{"compound": "RbGdTeSe", "space_group": "No. 160", "system": "155Gd Mössbauer resonance", "method": "r²SCAN+rVV10", "isomer shift against a source in SmPd3 (Gd) [mm/s]": 0.53, "quadrupole coupling (Gd) [mm/s]": 1.11, "field gradient Vzz (Gd) [×10²¹ V/m²]": 2.52, "field gradient's asymmetry (Gd)": 0.02}
{"compound": "MnZnSb", "space_group": "No. 11", "method": "r2SCAN", "electrons per atom (filled shells, Mn 3d)": 5.8, "band centre from the Fermi level (filled shells, Mn 3d) [eV]": -3.12, "electrons per atom (filled shells, Zn 3d)": 10, "band centre from the Fermi level (filled shells, Zn 3d) [eV]": -7.84, "electrons per atom (filled shells, Sb 5s)": 1.8, "band centre from the Fermi level (filled shells, Sb 5s) [eV]": -9.99}
{"compound": "CaNi₂Al₃", "space_group": "No. 191", "method": "r2SCAN", "states at the Fermi level per eV per atom of its element (Ca 3d)": 0.39, "states at the Fermi level per eV per atom of its element (Ni 3d)": 0.37, "states at the Fermi level per eV per atom of its element (Al 3p)": 0.34}
{"compound": "Ba₃Cr₂S₆", "space_group": "No. 167", "method": "r2SCAN", "electrons per atom (filled shells, Ba 5p)": 6.0, "band centre from the valence band top (filled shells, Ba 5p) [eV]": -12.54, "electrons per atom (filled shells, Cr 3d)": 4.7, "band centre from the valence band top (filled shells, Cr 3d) [eV]": -2.06, "electrons per atom (filled shells, S 3p)": 5.1, "band centre from the valence band top (filled shells, S 3p) [eV]": -2.36}
{"compound": "Np2CmO6", "space_group": "P-3m1", "method": "r2SCAN", "formation energy [eV per atom]": -3.55}
{"compound": "LiCaPb", "space_group": "No. 187", "method": "r2SCAN", "interband ε2 (0.5 eV)": 20, "interband ε2 (0.75 eV)": 8.2, "interband ε2 (1 eV)": 6.6, "interband ε2 (1.25 eV)": 12, "interband ε2 (1.5 eV)": 25, "interband ε2 (2 eV)": 13}
{"compound": "MgB₇", "space_group": "No. 74", "method": "r2SCAN", "electron density of states mass [m_e]": 2.2, "effective density of conduction states at 300 K [per cm³]": 8.1e+19, "distance to the next conduction band [eV]": 0.60, "hole mass [m_e]": 1.0, "hole density of states mass [m_e]": 2.2, "effective density of valence states at 300 K [per cm³]": 8.4e+19}
{"compound": "LaRuAl11", "space_group": "C2/m", "method": "r2SCAN", "unscreened plasma energy of free electrons [eV]": 5.01, "least unscreened plasma energy over polarisations [eV]": 4.00, "lowest plasmon [eV]": 15.47, "plasmonic quality −ε1/ε2 at 633 nm": 0.53, "sunlight absorbed by an opaque piece [%]": 28, "daylight through a 10 nm film [%]": 14}
{"compound": "Nb₄CuC₂S", "space_group": "No. 187", "method": "r2SCAN", "states at the Fermi level per eV per atom of its element (Nb 4d)": 0.42, "states at the Fermi level per eV per atom of its element (Cu 3d)": 0.094, "states at the Fermi level per eV per atom of its element (C 2p)": 0.049, "states at the Fermi level per eV per atom of its element (S 3p)": 0.079}
{"compound": "YNi₂GaSi", "space_group": "No. 129", "method": "r2SCAN", "states at the Fermi level per eV per atom of its element (Y 4d)": 0.71, "states at the Fermi level per eV per atom of its element (Ni 3d)": 0.60, "states at the Fermi level per eV per atom of its element (Ga 4s)": 0.029, "states at the Fermi level per eV per atom of its element (Ga 4p)": 0.42, "states at the Fermi level per eV per atom of its element (Si 3p)": 0.42}
{"compound": "Zr₅S₈", "space_group": "No. 12", "method": "r2SCAN", "reflectance (450 nm) [%]": 29, "reflectance (550 nm) [%]": 19, "reflectance (633 nm) [%]": 18, "reflectance (650 nm) [%]": 20}
{"compound": "Cs₂KPmCl₆", "space_group": "No. 14", "method": "r²SCAN+rVV10 shifted to the HSE06 gap", "remark": "4f levels left out", "onset of direct absorption at 1 per μm [eV]": 6.70, "calculated onset above band gap [eV]": 0.08, "onset of direct absorption at 10 per μm [eV]": 6.80, "direct absorption at 589 nm [per μm]": 0.00, "efficiency of an ideal solar cell 0.5 μm thick by direct absorption [%]": 0.0}